Crystal & Space group & System & Method & Remark & Result \\
\hline
Ge & Fd3̄m & interstitial Cu at the full screw dislocation core, Burgers vector 1/2⟨110⟩, line along ⟨110⟩, core structure: glide set, reconstructed with a double period, one defect per 16.1 Å of line & r²SCAN & - & shortest interatomic distance to Cu at the core in charge state +1 2.4 Å; Löwdin charge on Cu at the dislocation core in charge state +1 0.74 e; distance of the lowest-energy site from the dislocation core centre, charge state +1 0.8 Å; excess Voronoi cell volume in the defect-free core at its preferred segregation site (charge state +1) 5.4 % \\
gaseous Zr(MeCp)Me & - & name: methyl(methylcyclopentadienyl)zirconium & binary-encounter-Bethe (BEB) theory on Hartree-Fock orbitals with an ωB97M-V threshold & not checked against measurements; Hartree-Fock's electronic state may differ from DFT's & total electron-impact ionization cross section at 50 eV 21.5 Å²; total electron-impact ionization cross section at 70 eV 22.3 Å²; total electron-impact ionization cross section at 100 eV 21.3 Å²; total electron-impact ionization cross section at 200 eV 16.6 Å²; total electron-impact ionization cross section at 500 eV 9.60 Å²; total electron-impact ionization cross section at 1000 eV 5.79 Å² \\
O vacancy near the interface of the (001) face of monoclinic HfO₂ on amorphous SiO₂ & - & 2.2 Å into the amorphous SiO2 from interface 1, total charge 0, reaction: Si-Si + H2O → Si-OH + H-Si & r²SCAN+rVV10 & one path at one site in one model; a route with other bond changes is lower; an end point may not be fully relaxed; may include a change elsewhere in the stack; not checked against measurements & saddle-point energy relative to the neutral site and H₂O at infinite separation 1.06 eV \\
pseudomorphic Pt on V(110) & - & 2 monolayers & r²SCAN+rVV10 & the slab's magnetism may be an artefact & work function 5.93 eV; shortest distance between the first layer and substrate V atoms 2.58 Å; net Bader charge per atom of the first layer -0.42 e; top-layer spin magnetic moment per atom (Hirshfeld, absolute value) 0.00 μ_B; d-band center of the top layer relative to the Fermi level -2.34 eV \\
cleavage of the Ge–Ge bond in the Ge cluster model Ge(GeH₃)F₂-GeH₃ by aqueous OH⁻ & - & 3 further explicit waters, etchant at 1 mol/L, associative path & PBE0-D3(BJ)/SMD//B3LYP-D4 & this method missed its lab check; the change with temperature is unreliable; ωB97M-V's barriers for Ge and SiGe are far above those from measured etch rates & log10 of the pseudo-first-order Eyring rate constant per bond in s⁻¹ at 80 °C and 1 mol/L etchant -1.3 \\
isolated neutral Al–Se diatomic system & - & lowest electronic state found, head-on collision, by centre-of-mass energy & scalar-relativistic Hartree-Fock & not checked against measurements & turning-point distance for a collision energy of 1000 eV 0.4823 Å; turning-point distance for a collision energy of 3000 eV 0.3176 Å \\
AuBe intermetallic & P2₁3 & r2SCAN structure & HSE06 + Boltzmann transport with a constant relaxation time & the same calculation in r2SCAN missed its lab check on Hall coefficients for a constant mean free path; the mean Hall coefficient's sign depends on the scattering that is assumed & ordinary Hall coefficient R_0 in the weak-field limit at 295 K (negative for electron-like carriers) -0.212 ×10⁻¹⁰ m³/C \\
amorphous 4:2:3 indium-gallium-zinc oxide & - & O atom (bonded to 1 In and 2 Ga; 3.77 Å from the defect) at an O vacancy holding two H (charge +2; as one H on metal and a hydroxyl; the missing O was bonded to 3 In; nearest metals In at 2.0 Å, In at 2.2 Å, In at 2.2 Å, Ga at 3.0 Å and Zn at 3.1 Å) & r²SCAN & not checked against measurements; a learned potential made the glass; without the cell's charged background, about 0.2 eV higher per unit of positive charge; with the core hole its sign may differ & initial-state O 1s core-level shift (CLS) from the mean O binding energy in the defect-free film 0.42 eV; initial-state contribution to the O 1s binding energy shift, referenced to the same atom with no defect present 0.21 eV \\
γ-MoNi₃ & - & (101) top surface, current along [010], single crystal with fully diffuse surfaces, with the a axis shorter than b & r²SCAN + a Boltzmann size-effect model & not checked against measurements; its bulk resistivity comes from a calculation that missed its lab check & resistivity of a 5 nm wide square wire at 295 K 16.1 micro-ohm cm; resistivity of a 10 nm wide square wire at 295 K 13.0 micro-ohm cm; resistivity of a 20 nm wide square wire at 295 K 11.5 micro-ohm cm \\
H-saturated Si(100)-2×1 (two H per dimer, one on each Si) & - & band of the Si-H stretch of SiH bonded to three Si (one mode per cell) at the reacting site before the step Si-H* + Hf(NEtMe)4 → Si-NEtMe* + HfH(NEtMe)3, 1.2 nm² cell & GGA-PBEsol & not checked against measurements; rough, from few k-points & per-cell infrared absorption intensity summed over x and y in the surface plane 19 km/mol \\
adsorbed Co monomer on compressively strained Cu(111) (1.5%, biaxial) & - & - & RPBE & the same calculation in r2SCAN+rVV10 missed its lab check on metal adatoms & adsorption energy relative to the free atom (negative = bound) -2.351 eV \\
the reaction Ni(acac)* + O* → Ni(CH3C(O)CHC(CH2)O)* + OH* on Ni(111) & - & acac: acetylacetonate & RPBE//rev-vdW-DF2 & this method puts whole depositions too far uphill & reaction energy for separately adsorbed reactants and products 0.78 eV \\
interstitial hydrogen in amorphous indium gallium zinc oxide (In:Ga:Zn = 5:1:6) & - & mean over 6 sites with 2 Zn around the site, Fermi level at the conduction band minimum, against ½H2 & HSE & a learned potential made the glass; not checked against measurements & DFE in charge state -1 (hydride only in charge state -1) 1.09 eV \\
MgAl2O4 spinel & Fd-3m & interstitial B, in the growth that favours it most, with chemical potentials relative to the elements of -0.02 eV for B & r²SCAN with HSE06 band edges & a lower state may be missing; an unsure finite-size correction; not checked against measurements & formation energy (charge +3, Fermi level at VBM) -7.04 eV; formation energy (charge -3, Fermi level at VBM) 27.30 eV; E_form (E_F at midgap) 3.73 eV \\
isolated neutral Cs–Ir diatomic system & - & lowest electronic state found, the interaction energy over the bare nuclei's repulsion & scalar-relativistic r²SCAN & not checked against measurements & ratio of the interatomic potential to the unscreened nuclear Coulomb repulsion at 0.4 Å 0.0583; ratio of the interatomic potential to the unscreened nuclear Coulomb repulsion at 0.45 Å 0.0457; ratio of the interatomic potential to the unscreened nuclear Coulomb repulsion at 0.5 Å 0.0366; ratio of the interatomic potential to the unscreened nuclear Coulomb repulsion at 0.6 Å 0.0245; ratio of the interatomic potential to the unscreened nuclear Coulomb repulsion at 0.7 Å 0.0165; ratio of the interatomic potential to the unscreened nuclear Coulomb repulsion at 0.8 Å 0.0113 \\
zincblende SiGe & F4̄3m & F-vacancy pair (Fᵢ–V(Si)), an ordered alloy, net spin 0 μB at charge +1 and 1 μB at charge 0 & r²SCAN & the same atoms are lower as another defect; such energies were too low in their lab check & E_em^vert (e⁻ capture, initial q = +1) 0.54 eV; vertical photoionization energy for electron emission from charge state 0 0.76 eV; vertical photoionisation energy for hole release from charge state +1 0.24 eV \\
a-Al₂O₃ with a surface OH coverage of 7.2 per nm² & - & reaction PCl3 → PCl2(HO)* + Cl* (in which its P-Cl bond parts, with what it took from the surface in brackets), 1.11 nm² cell & optB88-vdW//r²SCAN+rVV10 & not checked against measurements; a product has no bond to the surface, and might desorb; one patch of a glass that a learned potential made; the slab has a lower form & adsorbed-product state energy with respect to the isolated reactants (with annealing of the surface) -1.40 eV \\
cleavage of the Ge–O bond by aqueous F⁻ in the GeCl₃-OGeH₃ cluster model of GeO₂ & - & 3 further explicit waters, etchant at 1 mol/L, associative path & ωB97M-V/SMD//B3LYP-D4 & this method missed its lab check & reactant-complex free energy at 25 °C, referenced to the free reactants 41.5 kJ mol⁻¹; Gibbs energy change from the separated reactants to the first intermediate (adduct) at 25 °C -7.8 kJ mol⁻¹; Gibbs energy at 25 °C of the second transition state, where the germanium–oxygen bond forms, referenced to infinitely separated reactants 7.3 kJ mol⁻¹; ΔG of the second intermediate vs. separated reactants (adduct, 25 °C) -5.6 kJ mol⁻¹; Gibbs energy ΔG of transition state 3 (involving 3 hydrogen transfers) at 25 °C referenced to the reactants at infinite separation 16.8 kJ mol⁻¹; Gibbs energy of the third reaction intermediate (adduct) minus the summed Gibbs energies of the individual reactants at 25 °C -10.8 kJ mol⁻¹ \\
hydroxylated α-cristobalite SiO₂(101) (4.9 OH/nm², single silanols) & - & etch step (*NH)(*O)2SiF + CH3F(g) → (*NH)(*O)SiF2 + *OCH3 (CH3F breaking the Si-O back bond; NH in place of one of the site's O neighbours), 1.63 nm² cell & r²SCAN+rVV10 & charges from the smooth valence density & Bader charge of the reacting O atom at the transition state -1.52 e; Bader charge of the reacting Si atom at the transition state 3.24 e; Bader charge of the reacting C atom at the transition state -0.03 e; Bader charge of the reacting F atom at the transition state -0.80 e \\
gas-phase silylation Mo((CH3)3CN)2(N(CH3)2)2 + Si2H6 → Mo((CH3)3CN)2(N(CH3)2)(SiH3) + SiH3N(CH3)2 & - & - & ωB97X-D3(BJ) & - & Mo–N interatomic distance for the bond that reacts in the first reactant 1.96 Å; Mayer bond order (MBO) of the reactive Mo–N bond in the first reactant 0.81; Hirshfeld charge of Mo in the first reactant 0.76 e; r_Si–Si (reacting bond, reactant 2) 2.33 Å; MBO(Si–Si) for the reacting bond in the second reactant 0.95; q_Hirshfeld(Si) at the reaction site in reactant 2 0.2 e \\
a bilayer of WSSe (S-W-Se from the bottom) on MoSSe (S-Mo-Se from the bottom) in AbA BaB stacking & - & sites lettered from the bottom, anions in capitals, strained to a common lattice & DFT-LDA & not checked against measurements & valence band maximum with respect to the top-surface vacuum level -4.698 eV; conduction band minimum relative to the top vacuum level -3.635 eV \\
free-standing h-BN monolayer with an Y adatom & - & - & HSE & the conduction band edge is a weakly bound state; such values missed their lab check & charge-state transition level (2+/+) under the CBM 6.23 eV; charge-state transition level (+/0) under the CBM 2.98 eV \\
the gas-phase reaction MoOCl4 + Si(OH)(OSiH3)3 → MoO(OSi(OSiH3)3)Cl3 + HCl & - & second reactant: a molecular model of a lone silanol; surface modeled: silica & PW6B95-D3(BJ)//ωB97X-D3(BJ) & not checked against measurements; the new group bends back onto the metal, which a surface may not allow & enthalpy of reaction at 298 K -43.5 kJ mol⁻¹ \\
antipolar orthorhombic (Pbca) HfO2 with Mg on 3.12% of the cation sites and compensating vacancies on 1.56% of the O sites & - & clamped to the polar phase's (001) plane at 0% biaxial strain, in its own lowest orientation, one quasi-random Hf31MgO63 cell & GGA-PBEsol & not checked against measurements & smallest of the three pseudocubic lattice parameters 5.015 Å; second-longest pseudocubic lattice parameter 5.045 Å; longest pseudocubic lattice parameter 5.221 Å \\
breakup of the free negative ion PHCl⁻ into PCl and H⁻ fragments & - & - & ωB97M-V//ωB97X-D3(BJ) & not checked against measurements & D(0 K) 3.78 eV \\
HfZrO4 & Pc & Al on Hf's site next to a vacancy of O, polar orthorhombic phase, Hf and Zr in alternate (001) planes, charge +1, on the O site with 2 Hf at 2.04 to 2.13 Å and 1 Zr at 2.17 Å, atom: Al with 5 O at 1.83 to 1.93 Å, part of the defect & r²SCAN ΔSCF & such values missed their lab check, which had only other elements & Al 2p core-level shift with respect to Al_Hf in the -1 charge state 0.15 eV; initial-state contribution to the Al 2p core-level shift relative to substitutional Al on the Hf site in charge state -1 0.13 eV; final-state relaxation contribution to the Al 2p BE shift (reference: Al on the Hf sublattice at charge -1) 0.02 eV \\
boron-doped wurtzite Al₀.₆₇Sc₀.₃₃N (8.33% of cation sites) & - & (0001) film at +1% biaxial strain, one quasi-random Al28Sc16B4N48 cell & r²SCAN+rVV10 & - & volume per cation 22.59 Å³; c/a lattice parameter ratio 1.481; average internal parameter u 0.4081; half the trace of the in-plane stress tensor (tensile positive) 2.8 GPa \\
a shorted capacitor of wurtzite AlN (0001) between Mo(110) electrodes & - & 12 cation planes thick, bcc Mo strained to fit the film, abrupt single-domain model & PBEsol with a finer k-mesh on r²SCAN+rVV10 geometries & the same calculation in r2SCAN+rVV10 missed its lab check; includes any change in the interface's bonding & Φ_n(P away from electrode) − Φ_n(P toward electrode) -0.55 eV \\
gas-phase reaction Hf(MeCp)2(CH3)2 + Si(NH2)4 → Hf(MeCp)2(CH3)(NH2) + Si(CH3)(NH2)3 & - & second reactant: a molecular model of an amino group; surface modeled: silicon nitride & ωB97M-V//ωB97X-D3(BJ) & another of the model's groups binds in the highest saddle, which may lie too low & Eckart transmission coefficient for the highest-energy transition state at 100 °C 1; Eckart transmission coefficient for the highest-energy transition state at 200 °C 1; Eckart transmission coefficient for the highest-energy transition state at 300 °C 1; Eckart transmission coefficient for the highest-energy transition state at 400 °C 1 \\
Al₃Nb intermetallic & I4/mmm & Ni dopant on a Nb site, D022 structure & RPBE & not checked against measurements & E_f − E_f,min for Ni sites, Al-rich limit bounded by zero native defect formation energy 0.00 eV; E_f − E_f,min for Ni sites, Nb-rich limit bounded by zero native defect formation energy 2.25 eV; defect formation energy relative to the lowest-energy Ni site, with chemical potentials halfway between their extremes 0.34 eV \\
Ir_1 on W(110) & - & - & transition-state theory on RPBE with r²SCAN+rVV10's prefactor & the same calculation in r2SCAN+rVV10 missed its lab check on barriers & single-path hopping rate in the most favorable direction at 25 °C 0.0099 s⁻¹; single-path hopping rate in the most favorable direction at 100 °C 6.5 s⁻¹; single-path hopping rate in the most favorable direction at 250 °C 10000 s⁻¹; single-path hopping rate in the most favorable direction at 400 °C 630000 s⁻¹ \\
beta-Ga₂O₃ & C2/m & Ni dopant on a Ga site, on the Ga site with 6 O neighbours at a mean 2.00 Å, net spin 1 μB at charge 0 and 2 μB at charge -1 & HISS & a lower electronic state was found; the host also self-traps holes; such values missed their lab check & vertical emission energy for radiative capture of a hole by the defect in charge state -1 0.80 eV; vertical photoionisation energy for hole release from charge state 0 3.40 eV \\